First-principles data

oxygen vacancy with an added hydrogen atom near the interface of orthorhombic HfO2(100) deposited on amorphous SiO2, depth into orthorhombic HfO2 from interface 1: 0.7 Å | TASK (remark: one site in one model; a metastable level in HSE06; the same calculation in HSE06 missed its lab check) | (+1/0) charge transition level above the VBM of orthorhombic HfO2: 5.28 eV | (0/-1) charge transition level above the VBM of orthorhombic HfO2: 5.22 eV
hydrogen at an interstitial site near the junction of orthorhombic-phase HfO2(100) and amorphous Al2O3, 3.5 Å from interface 1 in a-Al2O3, bonded to 1 O for q = +1 and to 2 Al for q = -1 | TASK (remark: one site in one model; a metastable level in HSE06; the same calculation in HSE06 missed its lab check) | (0/-1) charge transition level above the VBM of orthorhombic HfO2: 1.69 eV